DFT-r2SCAN gives Zr5Ge3B (space group No. 193) a boron 2p occupation number per atom of 2.4 and a DOS-weighted average of E − EF over occupied B 2p states of -2.24 eV.

DFT-r2SCAN predicts that La6RuAu2 (space group No. 14) has a shortest La–Ru bond length of 2.76 Å and a shortest La–Au bond length of 3.08 Å.

DFT-r2SCAN gives BaCoGa3 (space group No. 221) a plasma frequency ωp of 1.82 eV, a root-mean-square Fermi velocity of 3.56 ×10⁵ m/s and a ρ·λ of 59.6 ×10⁻¹⁶ Ω m².

r2SCAN+U predicts that NiAsO4 (space group No. 109) has a modulus of rigidity of 93.9 GPa, a modulus of elasticity in tension of 242 GPa, a Poisson's coefficient ν of 0.29, a density of 5.85 g/cm^3, a bulk modulus (K) of 177 GPa and an elastic anisotropy index Aᵁ of 2.4.